Simulation summary

Task: estimate the r²SCAN+U, of the electrons alone, at long wavelengths result for CaWO₄ (P2/c, monoclinic).
Answer: double refraction 0.085 and real part of the refractive index 1.968
When CaWO4 (scheelite, I41/a) is measured, the size of the birefringence is 0.017 (single crystal, natural gem mineral) and the refractive index is 1.926 (at 589 nm, mean of highest and lowest indices).

Task: estimate the r²SCAN result for ZrNiIr (Imma, orthorhombic).
Answer: magnetization M 0.00 μ_B/atom

Task: estimate the the study of doping limits (r²SCAN, against HSE06's band edges) result for monoclinic HfO₂ (P2₁/c, monoclinic).
Answer: E_CBM − E_pin for n-type doping -0.11 eV and VBM-referenced Fermi energy at the hole-doping limit 0.92 eV

Task: estimate the HSE result for TbO(NO₃) (P4̄2₁m, tetragonal) (remark: 4f levels left out).
Answer: theoretical energy band gap 5.22 eV

Q: What does r²SCAN give for NdScSi (I4/mmm, tetragonal)?
A: The cell volume per atom is 24.5 A^3/atom.

Task: estimate the r²SCAN+rVV10 result for WGa₃₁Sb₂₄As₈ (Cm, monoclinic).
Answer: bulk modulus 60 GPa

Q: What does r²SCAN give for AgIn₂I₃ (Pnma, orthorhombic)?
A: The magnetization M is 0.00 μ_B/atom.

Task: estimate the r²SCAN+rVV10 result for Ca2Pd2Bi (Immm).
Answer: bulk modulus 70 GPa

Task: estimate the r²SCAN, against HSE06's band edges result for interstitial As in kyanite (Al2SiO5) (P-1).
Answer: donor level below the CBM 3.00 eV, acceptor charge transition level referenced to the VBM 4.70 eV and depth of the deepest CTL from the closest band edge 3.67 eV

Q: What does r²SCAN give for SrLaMnTaO₆ (P2₁, monoclinic)?
A: The cell volume per atom is 13.2 A^3/atom.

Q: What does r²SCAN give for a neutral Bi vacancy in SrBiSbO6 (P312) (Bi-rich)?
A: The energy of formation is 8.79 eV.

Task: estimate the HSE result for Mg₂ZnSe₂S (Cmc2₁, orthorhombic).
Answer: theoretical energy band gap 3.58 eV

Task: estimate the r²SCAN+rVV10 result for PtGa15Se40 (P1).
Answer: bulk modulus 19 GPa

Q: What does HSE give for PrBi₇Ti₆O₂₄ (P1, triclinic) (remark: without spin-orbit coupling)?
A: The HSE06 conduction-band complexity factor is 1.4, the smallest principal electron effective mass (HSE06) is 0.83 m_e, the min[E_CB2(k) − E_CB1(k)] for k near the CBM (HSE06) is 0.08 eV, the assured HSE06 conduction-band complexity factor is 1.4, the assured electron density-of-states effective mass (HSE06) is 1.61 m_e and the minimum direct CB1–CB2 splitting near the CBM (HSE06, up to 5 eV) is 0.08 eV.

Task: estimate the r²SCAN result for FeW23N48 (C222).
Answer: cell volume per atom 20.5 A^3/atom

Q: What does r²SCAN+rVV10 give for ZnSb₂O₄ (P4₂/mbc, tetragonal)?
A: The magnetization M is 0.00 μ_B/atom.

Q: What does r²SCAN give for ScTe (Fm3̄m, cubic) (spin polarization neglected)?
A: The E_f is -1.26 eV per atom.

Q: What does r²SCAN+U, scaled to measurement give for perovskite CaSnO₃?
A: The photoluminescence (PL) emission energy of divalent manganese from r2SCAN with a Hubbard U correction is 2.01 eV.

Q: What does r²SCAN+rVV10 give for Nd4ZnTe3 (Pm-3m)?
A: The mass per unit volume is 6.89 g/cc and the Fermi-level density of states is 0.50 per eV per atom.

Task: estimate the HSE result for LiSc(SeO₄)₂ (I4̄, tetragonal).
Answer: theoretical energy band gap 5.36 eV

Q: What does r²SCAN give for the (403̄) surface of Hf₄Cd₂O (C2/m, monoclinic)?
A: The work function is 4.28 eV.

Q: What does r²SCAN give for MgAg₅ (P6̄2m, hexagonal)?
A: The elongation of the Wulff shape is 1.01, the particle flatness (Wulff model) is 1, the percentage area of the main crystallographic form in the equilibrium habit is 36 %, the area-averaged γ of the equilibrium crystal shape (ECS) is 0.99 J m-2, the formation energy at a particle size of 5 nm is 0.054 eV per atom and the equilibrium morphology sphericity is 0.96.

Task: estimate the r²SCAN result for Ir₂GaB (Cmcm, orthorhombic).
Answer: lowest antisite pair formation energy 1.44 eV

Q: What does r²SCAN give for the (001) surface of YTa2N4 (Cmcm)?
A: The γ_surf is 1.87 J m-2.